First-principles data

## bare Cu(111) against SiOCH (modelled by methylated amorphous SiO2 with 2.8 Si-CH3 and 1.4 OH per nm²), initial uptake of HfCl4 after the inhibitor 3-hexyne (100 Pa; a full layer wherever it stays), partial pressure of the precursor: 10 Pa
transition-state theory on optB88-vdW//r2SCAN+rVV10 (no better than guessing on published processes) results
remark: r2SCAN+rVV10 missed its lab check on sticking probabilities; first steps on ideal surfaces, not a film's selectivity; one patch of a glass that a learned potential made; the limits are for a further step that takes 1 s or no time; the slab may have a lower form; this approach missed its lab check on selectivity; uptake on Cu(111) is rough
lower limit of log10 of the uptake rate on Cu(111) over that on SiOCH (150 °C): -8.0
lower limit of log10 of the uptake rate on Cu(111) over that on SiOCH (250 °C): -9.0
lower limit of log10 of the uptake rate on Cu(111) over that on SiOCH (350 °C): -9.5
upper limit of log10 of the uptake rate on Cu(111) over that on SiOCH (150 °C): 0.1
upper limit of log10 of the uptake rate on Cu(111) over that on SiOCH (250 °C): 0.5
upper limit of log10 of the uptake rate on Cu(111) over that on SiOCH (350 °C): 1.0